compound	symmetry	case	theory	remark	conduction-band effective mass [mₑ]
tetragonal GaAg₂BTe₄	I4̄, no. 82	-	GGA-PBEsol	-	0.08
tetragonal AlGaCu₂Se₄	I4̄2m, no. 121	-	HSE	-	0.14
hexagonal ZnCsP	P6̄m2, no. 187	-	rMGGAC	doubtful	0.40
tetragonal AlAgMg₂Te₄	I4̄2m, no. 121	-	PBEsol+D3(BJ)	-	0.13
orthorhombic Ag₂KCl₃	Immm, no. 71	-	GGA-PBEsol	-	0.35
rhombohedral SnSrAg₂Cl₆	R3, no. 146	-	r2SCAN+SOC	-	1.31
tetragonal BeLiP	P4/nmm, no. 129	-	LDA (VWN)	-	0.32
tetragonal SnMg₂SiP₄	I4̄, no. 82	-	r²SCAN	doubtful	0.48
monoclinic PbLi₂GeSeS₃	Cm, no. 8	-	r²SCAN	-	0.40
monoclinic Ga₂AlK₃O₆	C2/m, no. 12	-	HSE	-	0.36
rhombohedral CdK₂Rb₂Sb₂	R3̄m, no. 166	-	GGA-PBEsol	-	0.22
rhombohedral Cd₃MgSeTe₃	R3m, no. 160	-	GGA-PBEsol	-	0.08
RbTlI2	R3m	-	r²SCAN	-	0.39
monoclinic ScZnAgSe₃	Cm, no. 8	-	LDA	-	0.25
rhombohedral ZnMgO₂	R3m, no. 160	(0001) in-plane biaxial strain of +2%, no out-of-plane cell relaxation	WC	-	0.23
triclinic AlRbBrCl₅	P1, no. 1	-	vdW-DF3-opt1	doubtful	2.61